{"compound": "NaLiMgSi", "space_group": "F-43m", "method": "r2SCAN", "ΔEf [eV per atom]": -0.14}
{"compound": "Ni3Y5", "space_group": "P63/mcm", "method": "r2SCAN", "ΔEf [eV per atom]": -0.20}
{"compound": "Ga2La2Sc", "space_group": "C2/m", "method": "r2SCAN", "ΔEf [eV per atom]": -0.57}
{"compound": "CaIrTa", "space_group": "P4/nmm", "method": "r2SCAN", "ΔEf [eV per atom]": -0.50}
{"compound": "C3H7N4Cl", "space_group": "C2/c", "method": "r2SCAN+rVV10", "ΔEf [eV per atom]": -0.10}
{"compound": "Pd2PtZn3", "space_group": "P4/mmm", "method": "r2SCAN", "ΔEf [eV per atom]": -0.61}
{"compound": "Au3Zn13", "space_group": "Amm2", "method": "r2SCAN", "ΔEf [eV per atom]": -0.07}
{"compound": "Br6Cs2NaNi", "space_group": "P-3m1", "method": "r2SCAN+U+rVV10", "ΔEf [eV per atom]": -1.35}
{"compound": "Pt5B", "space_group": "P21/c", "method": "r2SCAN", "ΔEf [eV per atom]": -0.11}
{"compound": "CoCrF6Rb", "space_group": "C2/m", "method": "r2SCAN+U", "ΔEf [eV per atom]": -2.86}
{"compound": "AuIn2La5", "space_group": "Pbam", "method": "r2SCAN", "ΔEf [eV per atom]": -0.56}
{"compound": "Sc2Pt2Zn3", "space_group": "C2/m", "method": "r2SCAN", "ΔEf [eV per atom]": -0.85}
{"compound": "C22H12N4", "space_group": "P-1", "method": "r2SCAN+rVV10", "ΔEf [eV per atom]": 0.17}
{"compound": "scandium tellurate", "space_group": "P42/mnm", "method": "r2SCAN", "ΔEf [eV per atom]": -2.69}
{"compound": "LaRh2Zn9", "space_group": "I41/amd", "method": "r2SCAN", "ΔEf [eV per atom]": -0.40}
{"compound": "FeGa2La", "space_group": "Cmmm", "method": "r2SCAN", "ΔEf [eV per atom]": -0.45}
{"compound": "UCCl", "space_group": "C2/m", "method": "r2SCAN+rVV10", "ΔEf [eV per atom]": -1.21}
{"compound": "Fe8TaTi3", "space_group": "R3m", "method": "r2SCAN", "ΔEf [eV per atom]": -0.18}
{"compound": "C9H7N3OS", "space_group": "P-1", "method": "r2SCAN+rVV10", "ΔEf [eV per atom]": -0.09}
{"compound": "Cl6Na2PuTl", "space_group": "R3", "method": "r2SCAN+rVV10", "ΔEf [eV per atom]": -2.07}
{"compound": "CN2Pm2S2", "space_group": "C2/m", "method": "r2SCAN", "ΔEf [eV per atom]": -1.63}
{"compound": "PdPt6Zn2", "space_group": "C2/m", "method": "r2SCAN", "ΔEf [eV per atom]": -0.27}
{"compound": "FeHfInIr", "space_group": "F-43m", "method": "r2SCAN", "ΔEf [eV per atom]": -0.41}
{"compound": "Na3Gd2(BO3)3", "space_group": "Amm2", "method": "r2SCAN", "ΔEf [eV per atom]": -2.85}
{"compound": "Ba4Pd3", "space_group": "R-3m", "method": "r2SCAN", "ΔEf [eV per atom]": -0.49}
{"compound": "Cr2GeMnSe6", "space_group": "R3", "method": "r2SCAN", "ΔEf [eV per atom]": -0.60}
{"compound": "GaHf2V3", "space_group": "R-3m", "method": "r2SCAN", "ΔEf [eV per atom]": -0.19}
{"compound": "CoY", "space_group": "Pm-3m", "method": "r2SCAN", "ΔEf [eV per atom]": -0.09}
{"compound": "F8LiNp2", "space_group": "C2/m", "method": "r2SCAN", "ΔEf [eV per atom]": -3.89}
{"compound": "Al28Ti", "space_group": "I-43m", "method": "r2SCAN", "ΔEf [eV per atom]": 0.03}
{"compound": "KPu2F6", "space_group": "I4/mmm", "method": "r2SCAN+U", "ΔEf [eV per atom]": -3.78}
{"compound": "CrN3Sr", "space_group": "P21/m", "method": "r2SCAN", "ΔEf [eV per atom]": -0.72}